Simulation summary

r2SCAN gives orthorhombic BaSr₂IrO₅ (Immm) an electric field gradient (EFG) Vzz at barium nuclei of 12.7 ×10²¹ V/m², an electric field gradient asymmetry η at the barium nucleus of 0.08, a Ba quadrupolar coupling constant CQ (absolute value) of 72.3 MHz, a position of the highest-frequency peak in the barium NQR spectrum of 36.2 MHz, an electric field gradient (EFG) Vzz at strontium nuclei of -3.88 ×10²¹ V/m² and an electric field gradient asymmetry η at the strontium nucleus of 0.63.
r2SCAN predicts that monoclinic Nb₄Cr₂Ge₃C₃ (C2/c) has a maximum spin moment within an atomic sphere of 1.89 Bohr magnetons and an energy of the most stable non-altermagnetic spin configuration with respect to the most stable altermagnetic one of -96 meV per magnetic atom.
HSE06 gives tetragonal Zn₃MnO₄ (I4̄2m) a maximum absolute site-projected moment within Mn spheres of 4.06 Bohr magnetons.
r2SCAN gives tetragonal CaLaMg (I4mm) a real permittivity ε′ at 633 nm of -11 and a dielectric loss factor ε″ at 633 nm wavelength of 13.
r2SCAN gives tetragonal ordered SrAu₂Ge₁.₅Si₀.₅ (P4̄m2) an electric field gradient (EFG) Vzz at strontium nuclei of 1.33 ×10²¹ V/m², an electric field gradient asymmetry η at the strontium nucleus of 0.23, a Sr quadrupolar coupling constant CQ (absolute value) of 9.80 MHz, a position of the highest-frequency peak in the strontium NQR spectrum of 1.63 MHz, an electric field gradient (EFG) Vzz at silicon nuclei of -2.51 ×10²¹ V/m² and an electric field gradient asymmetry η at the silicon nucleus of 0.00.
r2SCAN gives the 57Fe Mössbauer spectrum of VFeRuAl (F-43m) a Fe isomer shift relative to α-Fe of 0.12 mm/s and a quadrupole splitting (QS) at the Fe site of 0.00 mm/s.
r2SCAN gives orthorhombic Y₄AsP₂ (Cmcm) (remark: metallic, and in good metals electrons carry most of the heat) a Pugh's ratio B/G of 1.76, a P-wave velocity VP of 5.44 km/s, a transverse elastic wave velocity vt of 3.10 km/s, an average speed of sound of 3.44 km/s, a Debye temp. of 352 K and a κph,min of 0.76 W/m-K.
r2SCAN gives monoclinic RbHoP₄O₁₂ (P2₁/c) a ΔE(VB1–VB2) of 0.00 eV.
r2SCAN gives monoclinic NiRuS₄ (P2₁/c) an elastic modulus c46 of -2.4 GPa.
r2SCAN predicts that orthorhombic Ta₂Nb₃Ru (Cmmm) has an elastic modulus c11 of 317 GPa, an elastic modulus c12 of 176 GPa, an elastic modulus c13 of 146 GPa, an elastic modulus c22 of 310 GPa, an elastic modulus c23 of 153 GPa and an elastic modulus c33 of 318 GPa.
r2SCAN gives CsTlSO4 (Cmcm) an E_f of -1.68 eV per atom.
r2SCAN predicts that orthorhombic Ca₂Ru₂Al (Immm) has a smallest ruthenium–ruthenium separation d_min of 2.39 Å, a dNN(Ru–Al) of 2.55 Å and a dNN(Ca–Ru) of 3.10 Å.
r2SCAN+U gives Tl2CrSnF6 (Pmmn) a total magnetic moment per atom of 0.00 Bohr magnetons per atom.
r2SCAN predicts that orthorhombic BaZn₂Si₂O₇ (Cmcm) has an elastic modulus c11 of 181 GPa, an elastic modulus c12 of 81.3 GPa, an elastic modulus c13 of 93.6 GPa, an elastic modulus c22 of 92.2 GPa, an elastic modulus c23 of 83.2 GPa and an elastic modulus c33 of 142 GPa.
r2SCAN gives cubic ZrTiCoIr (F4̄3m) an iridium 5d occupation number per atom of 7.9 and a normalized first moment of the occupied Ir 5d projected density of states about EF of -3.86 eV.
r2SCAN+rVV10 shifted to the HSE06 gap predicts that triclinic RbSiS₃ (P1̄) has a photon energy hν at the 1 per micron onset of direct absorption of 3.61 eV, a calculated absorption edge offset above Eg of 0.34 eV, a photon energy hν at the 10 per micron onset of direct absorption of 4.01 eV, an α at 589 nm (direct transitions only) of 0.00 per μm and a maximum theoretical PV efficiency for a 0.5-micrometer-thick absorber (direct absorption only) of 0.7 %.